First-principles data

PBEsol run on Sc3Ga [Pm-3m] finished: near-Fermi-level density of states (DOS, window half-width ≈ 0.2 eV) = 1.542 states/eV per atom, average Fermi velocity = 2.033 10⁵ m/s, energy difference ΔE with respect to the P63/mmc phase = 10.89 meV atom⁻¹
HSE06 run on hexagonal scandium monotelluride [P63/mmc] finished: near-Fermi-level density of states (DOS, window half-width ≈ 0.2 eV) = 0.426 states/eV per atom
HSE06 run on BaCd2Pd [Cmcm] (remark: doubtful: the k-mesh, or the interpolation on it, may be too coarse) finished: near-Fermi-level density of states (DOS, window half-width ≈ 0.2 eV) = 0.456 states/eV per atom
r2SCAN run on rhombohedral PtNi2Ge4 [R-3m] finished: near-Fermi-level density of states (DOS, window half-width ≈ 0.2 eV) = 0.320 states/eV per atom
r2SCAN run on tetragonal ZrWCoSi2 [I-4m2], +3% biaxial strain in the (001) plane finished: near-Fermi-level density of states (DOS, window half-width ≈ 0.2 eV) = 0.674 states/eV per atom, DOS spin polarization near E_F = -6.24 %, largest single-site spin moment (m_max) = 1.405 μ_B
PBEsol run on monoclinic Ti3Co3NiPtAl2 [Cm], -3.6% uniaxial strain along [010] finished: near-Fermi-level density of states (DOS, window half-width ≈ 0.2 eV) = 0.799 states/eV per atom, DOS spin polarization near E_F = 4.26 %, largest single-site spin moment (m_max) = 0.688 μ_B, E_strained − E_unstrained = 10.06 meV atom⁻¹, uniaxial normal stress (compression negative) = -6.003 GPa
GFN1-xTB (tight binding) run on SnSi4C3Ge2 [Imm2], +1% biaxial strain in the (100) plane finished: near-Fermi-level density of states (DOS, window half-width ≈ 0.2 eV) = 0.154 states/eV per atom, E_strained − E_unstrained = 1.417 meV atom⁻¹, mean in-plane stress σ_∥ (positive = tensile) = 1.335 GPa
r²SCAN+rVV10 run on hexagonal Ti6CuGa2 [P-62m] finished: near-Fermi-level density of states (DOS, window half-width ≈ 0.2 eV) = 0.952 states/eV per atom
HSE06 run on monoclinic Ta4Pd3Au [Pm] finished: near-Fermi-level density of states (DOS, window half-width ≈ 0.2 eV) = 0.532 states/eV per atom
LDA run on B11 TiAu [P4/nmm], -2% biaxial strain in the (001) plane finished: near-Fermi-level density of states (DOS, window half-width ≈ 0.2 eV) = 0.508 states/eV per atom, average Fermi velocity = 4.160 10⁵ m/s, mean in-plane stress σ_∥ (positive = tensile) = -3.661 GPa
r2SCAN run on trigonal Zr2TiSe3Te3 [P3m1] finished: near-Fermi-level density of states (DOS, window half-width ≈ 0.2 eV) = 0.246 states/eV per atom
HSE06 run on Zr2Ta2NbCo [C2/m] finished: near-Fermi-level density of states (DOS, window half-width ≈ 0.2 eV) = 0.353 states/eV per atom
PBEsol run on tetragonal HfRh4Cu2Si [P4/mmm] finished: near-Fermi-level density of states (DOS, window half-width ≈ 0.2 eV) = 0.574 states/eV per atom, Hill-averaged shear modulus G_H = 76.63 GPa, VRH-averaged elastic modulus E = 206.7 GPa, elastic stiffness constant C11 = 334.1 GPa, elastic stiffness constant C12 = 135.1 GPa, elastic stiffness constant C13 = 212.0 GPa
HSE06 run on tetragonal RbSiTe2 [I4/mcm] finished: near-Fermi-level density of states (DOS, window half-width ≈ 0.2 eV) = 0.244 states/eV per atom
r²SCAN+D3(BJ) run on trigonal CaYAu2Sn2 [P-3m1] finished: near-Fermi-level density of states (DOS, window half-width ≈ 0.2 eV) = 0.431 states/eV per atom
PBEsol run on Ga4S4SeTe [C2/m], at 12 GPa finished: near-Fermi-level density of states (DOS, window half-width ≈ 0.2 eV) = 0.381 states/eV per atom
PBEsol run on tetragonal LaNiAs2 [P4/nmm], +2% biaxial strain in the (001) plane, other dimensions held finished: near-Fermi-level density of states (DOS, window half-width ≈ 0.2 eV) = 0.749 states/eV per atom, E_strained − E_unstrained = 9.391 meV atom⁻¹, mean in-plane stress σ_∥ (positive = tensile) = 3.625 GPa
LDA run on orthorhombic Ti2MoGe2Si4 [C222] finished: near-Fermi-level density of states (DOS, window half-width ≈ 0.2 eV) = 0.308 states/eV per atom
SCAN run on B2 CoGa [Pm-3m] (remark: doubtful: the average over energy may be far from the value at the Fermi level itself, and can even change the other way) finished: near-Fermi-level density of states (DOS, window half-width ≈ 0.2 eV) = 0.575 states/eV per atom
PBEsol run on orthorhombic V3Hf4Ga [Pmmm] finished: near-Fermi-level density of states (DOS, window half-width ≈ 0.2 eV) = 1.411 states/eV per atom, DOS spin polarization near E_F = -20.22 %, largest single-site spin moment (m_max) = 1.490 μ_B, E_MCA (positive: easy axis, negative: easy plane) = 0.253 meV atom⁻¹, E_MCA/V (easy axis positive) = 2.319 MJ/m³
r2SCAN run on WRh4 [I4/m] finished: near-Fermi-level density of states (DOS, window half-width ≈ 0.2 eV) = 1.149 states/eV per atom
rev-vdW-DF2 run on monoclinic NbPtTe4 [P2/m] finished: near-Fermi-level density of states (DOS, window half-width ≈ 0.2 eV) = 0.679 states/eV per atom
rMS-RPBEl run on tetragonal TaAsS [P4/nmm] finished: near-Fermi-level density of states (DOS, window half-width ≈ 0.2 eV) = 0.669 states/eV per atom
BLYP run on tetragonal Sc5SiS4 [I4/m] finished: near-Fermi-level density of states (DOS, window half-width ≈ 0.2 eV) = 0.491 states/eV per atom
vdW-DF2 run on LaCu2Ga2 [P4/nmm] finished: near-Fermi-level density of states (DOS, window half-width ≈ 0.2 eV) = 0.694 states/eV per atom
PBEsol run on tetragonal Cs2YInI6 [P4/mmm] finished: near-Fermi-level density of states (DOS, window half-width ≈ 0.2 eV) = 0.110 states/eV per atom
r2SCAN run on rhombohedral MgHf2C [R3m], on the lattice of MgTi2C finished: near-Fermi-level density of states (DOS, window half-width ≈ 0.2 eV) = 0.663 states/eV per atom, average Fermi velocity = 3.140 10⁵ m/s, elastic stiffness constant C11 = 275.1 GPa, elastic stiffness constant C12 = 154.1 GPa, elastic stiffness constant C13 = 107.2 GPa, elastic stiffness constant C33 = 285.9 GPa
MS-PBEl run on MnNi5Ga2 [I4/mmm] (remark: not the ground state) finished: near-Fermi-level density of states (DOS, window half-width ≈ 0.2 eV) = 0.609 states/eV per atom, DOS spin polarization near E_F = -30.98 %, largest single-site spin moment (m_max) = 3.727 μ_B
HSE12s run on tetragonal TiIr2Ga [I4/mmm], -3% uniaxial strain along [001], other dimensions held finished: near-Fermi-level density of states (DOS, window half-width ≈ 0.2 eV) = 0.185 states/eV per atom, average Fermi velocity = 8.932 10⁵ m/s, E_strained − E_unstrained = 17.70 meV atom⁻¹, uniaxial normal stress (compression negative) = -13.80 GPa
PBEsol run on monoclinic SrCaPd2Al4Si2 [C2], +1.2% biaxial strain in the (100) plane finished: near-Fermi-level density of states (DOS, window half-width ≈ 0.2 eV) = 0.290 states/eV per atom, E_strained − E_unstrained = 2.526 meV atom⁻¹, mean in-plane stress σ_∥ (positive = tensile) = 1.747 GPa
PBEsol run on VCrMnGe [F-43m], -3.6% uniaxial strain along [110] (remark: doubtful) finished: near-Fermi-level density of states (DOS, window half-width ≈ 0.2 eV) = 0.804 states/eV per atom, average Fermi velocity = 2.009 10⁵ m/s, DOS spin polarization near E_F = -63.76 %, largest single-site spin moment (m_max) = 1.305 μ_B, E_MCA (positive: easy axis, negative: easy plane) = -0.006 meV atom⁻¹, E_MCA/V (easy axis positive) = -0.088 MJ/m³
r²SCAN+rVV10 run on CoIr3 [Pm-3m], +2.4% biaxial strain in the (001) plane finished: near-Fermi-level density of states (DOS, window half-width ≈ 0.2 eV) = 1.445 states/eV per atom, average Fermi velocity = 3.923 10⁵ m/s, E_strained − E_unstrained = 26.81 meV atom⁻¹, mean in-plane stress σ_∥ (positive = tensile) = 12.96 GPa